We ran EAM (force field) on tetragonal AgPtZr4 [P4/mmm, #123] and found that its softest optical mode frequency at q = 0 (negative if unstable) is 67.95 cm^-1.

When orthorhombic Zr3MgN [Pmmm, #47] (-2.4% [100] uniaxial strain) is calculated with r²SCAN, the softest optical mode frequency at q = 0 (negative if unstable) is 126.0 cm^-1.

We ran HSE06 on TlScF6 [R-3] (at 10 GPa) and found that its softest optical mode frequency at q = 0 (negative if unstable) is 63.10 cm^-1.

When tetragonal Sn2Zr [I4/mcm, #140] is calculated with vdW-DF2, the softest optical mode frequency at q = 0 (negative if unstable) is 48.97 cm^-1.

When orthorhombic CuAg5 [Pmmm, #47] is calculated with PBEsol, the softest optical mode frequency at q = 0 (negative if unstable) is 49.83 cm^-1.

When AgSnGaF6 [P3] (+3% biaxial strain in the (0001) plane) is calculated with PBEsol, the softest optical mode frequency at q = 0 (negative if unstable) is 65.32 cm^-1, the orientationally averaged electronic relative permittivity εr,∞ is 3.160, the directionally averaged long-wavelength refractive index is 1.778 and the refractive index difference ne − no is -0.106.

When rhombohedral Zn3Be2Se4Te [R3m, #160] (under biaxial strain of -1% in the (11-20) plane) is calculated with HSE06, the softest optical mode frequency at q = 0 (negative if unstable) is 40.60 cm^-1.

We ran r²SCAN on ZrTaSi [I4/mmm] (+3% shear strain between [001] and [100]) and found that its softest optical mode frequency at q = 0 (negative if unstable) is 133.2 cm^-1.

When rhombohedral In2SrP2 [R-3m, #166] is calculated with optB88-vdW, the softest optical mode frequency at q = 0 (negative if unstable) is 59.26 cm^-1.

When tetragonal In3MgBa [I-4m2, #119] is calculated with HSE06, the softest optical mode frequency at q = 0 (negative if unstable) is 48.62 cm^-1.

We ran r²SCAN on tetragonal PdHf5 [P4/mmm, #123] and found that its softest optical mode frequency at q = 0 (negative if unstable) is 53.27 cm^-1.

When Si3C [C2/m] (+0.75% biaxial strain in the (001) plane) is calculated with Tersoff (force field), the softest optical mode frequency at q = 0 (negative if unstable) is 149.6 cm^-1.